Computed values

Within r²SCAN, beta-As2BaZn2 [I4/mmm] is found to have a mean net atomic charge of Ba from Bader analysis of 1.39 e, a mean net atomic charge of Zn from Bader analysis of 0.53 e and a mean net atomic charge of As from Bader analysis of -1.22 e. C2Ga2HfNb3 [P3m1] was studied in r²SCAN, where its mean net atomic charge of Hf from Bader analysis equals 1.61 e, its mean net atomic charge of Nb from Bader analysis equals 1.28 e, its mean net atomic charge of Ga from Bader analysis equals -0.78 e and its mean net atomic charge of C from Bader analysis equals -1.95 e. AuCoZr4 [P4/mmm] was studied in r²SCAN, where its mean net atomic charge of Zr from Bader analysis equals 0.70 e, its mean net atomic charge of Co from Bader analysis equals -1.38 e and its mean net atomic charge of Au from Bader analysis equals -1.43 e. AuCdYb [Pnma] was studied in r²SCAN, where its mean net atomic charge of Yb from Bader analysis equals 1.42 e, its mean net atomic charge of Au from Bader analysis equals -1.38 e and its mean net atomic charge of Cd from Bader analysis equals -0.04 e. Within r²SCAN, MgS8Sc3Y3 [R-3m] is found to have a mean net atomic charge of Y from Bader analysis of 1.84 e, a mean net atomic charge of Mg from Bader analysis of 1.71 e, a mean net atomic charge of Sc from Bader analysis of 1.72 e and a mean net atomic charge of S from Bader analysis of -1.55 e. Within r²SCAN, GdP5 [P21/m] is found to have a mean net atomic charge of Gd from Bader analysis of 1.79 e and a mean net atomic charge of P from Bader analysis of -0.36 e. Within r²SCAN, BiGaO6Sr2 [I4/m] is found to have a mean net atomic charge of Sr from Bader analysis of 1.63 e, a mean net atomic charge of Bi from Bader analysis of 2.59 e, a mean net atomic charge of Ga from Bader analysis of 2.03 e and a mean net atomic charge of O from Bader analysis of -1.31 e. MgO2V [Fd-3m] was studied in r2SCAN+U, where its mean net atomic charge of Mg from Bader analysis equals 1.75 e, its mean net atomic charge of V from Bader analysis equals 1.45 e and its mean net atomic charge of O from Bader analysis equals -1.60 e. Within r2SCAN+rVV10, AgRb2Sb [Cmcm] is found to have a mean net atomic charge of Rb from Bader analysis of 0.72 e, a mean net atomic charge of Ag from Bader analysis of -0.34 e and a mean net atomic charge of Sb from Bader analysis of -1.11 e. Within r²SCAN, Nb3Ru4Sc [Pmmm] is found to have a mean net atomic charge of Sc from Bader analysis of 1.53 e, a mean net atomic charge of Nb from Bader analysis of 1.14 e and a mean net atomic charge of Ru from Bader analysis of -1.24 e. Within r²SCAN, Zn4Ga4Al [I4/mmm] is found to have a mean net atomic charge of Zn from Bader analysis of 0.02 e, a mean net atomic charge of Ga from Bader analysis of -0.21 e and a mean net atomic charge of Al from Bader analysis of 0.74 e. AuSb2Y6 [P-62m] was studied in r2SCAN+rVV10, where its mean net atomic charge of Y from Bader analysis equals 1.28 e, its mean net atomic charge of Au from Bader analysis equals -3.18 e and its mean net atomic charge of Sb from Bader analysis equals -2.26 e.